Calculated properties

1. Cu2O5P (Pnnm, #58): DFT-r2SCAN electrons per atom (filled shells, Cu 3d) 9.1, band centre from the valence band top (filled shells, Cu 3d) -2.54 eV, electrons per atom (filled shells, P 3p) 1.0, band centre from the valence band top (filled shells, P 3p) -5.95 eV, electrons per atom (filled shells, O 2p) 5.0, band centre from the valence band top (filled shells, O 2p) -3.95 eV
2. Sn4In2PdSr2 (I4/mmm, #139): DFT-r2SCAN electrons per atom (filled shells, Pd 4d) 9.3, band centre from the Fermi level (filled shells, Pd 4d) -3.54 eV, electrons per atom (filled shells, In 5s) 1.4, band centre from the Fermi level (filled shells, In 5s) -5.30 eV, electrons per atom (filled shells, In 5p) 2.1, band centre from the Fermi level (filled shells, In 5p) -3.23 eV